Computed values

## Ba3ScIr2O9 in P-3m1, Y substituting for Ba (site 1 of 2), 1 in 6
r²SCAN results
density of states within about 0.4 eV of the Fermi level: 0.353 states/eV per atom
spin polarisation near the Fermi level: -67.54 %
net spin moment of the cell: 5 μB
largest spin moment on one atom: 0.921 μB

## Sc₈As₃PSe₄ in R3̄m, S(Se) defect (site 1 of 2), 1 out of 8
r²SCAN results
density of states within about 0.4 eV of the Fermi level: 0.407 states/eV per atom

## ScGe₂ in C2/c, neutral Vac(Ge) defect (site 2 of 3), 48-atom host supercell
HISS results
density of states within about 0.4 eV of the Fermi level: 0.332 states/eV per atom

## Y₃ZnAl₂ in P3̄m1
LDA results
density of states within about 0.4 eV of the Fermi level: 0.587 states/eV per atom

## NbCoSi in P4/nmm, In(Si) defect, 1 out of 8
optB88-vdW results
density of states within about 0.4 eV of the Fermi level: 0.549 states/eV per atom

## MgPdGa in P6̄m2, neutral Mg(Ga) defect, 36-atom host supercell
r²SCAN+SOC results
density of states within about 0.4 eV of the Fermi level: 0.300 states/eV per atom

## BaMg₆Ag₄ in P6̄m2
GGA-PBEsol results
density of states within about 0.4 eV of the Fermi level: 0.543 states/eV per atom

## Zr₆NO₂ in Pnnm, neutral Vac(N) defect, 36-atom host supercell
r²SCAN+D3(BJ)-ATM results
density of states within about 0.4 eV of the Fermi level: 0.533 states/eV per atom